Within BLYP, B3N2P in Imm2 is found to have a heat of formation of -0.65 eV atom⁻¹.
ZrWGe in P-62m (keeping the TiWGe lattice) was studied in r²SCAN, where its average nearest-neighbor distance ⟨dNN⟩ equals 2.589 angstrom and its average of the 13 shortest interatomic distances from the Zr site equals 2.915 angstrom.
Within GGA-PBEsol, Cs2LiAlCl6 in Fm-3m (+1.5% (111) biaxial strain) is found to have a min. optical phonon freq. at Γ (imag. as negative) of 54.76 1/cm.
Within OFR2, ilmenite-type CuVO3 in R-3 is found to have a theoretical energy gap of 0.65 eV.
Within r²SCAN, AlGaS3 in Cc is found to have a static dielectric constant κ of 8.5.
Within r²SCAN, Pb5S4Se in R3m is found to have a heat of formation of -0.57 eV atom⁻¹.
FeCo4Mn in P3m1 was studied in r²SCAN, where its density of electronic states g(E) within roughly 0.2 eV on either side of the Fermi level equals 1.022 states/eV per atom, its spin polarization P close to the Fermi level equals -72.52 % and its maximum site-projected spin moment equals 3.481 μ_B.
Within HSE, ZnSbAs in P3m1 is found to have a theoretical energy gap of 0.00 eV.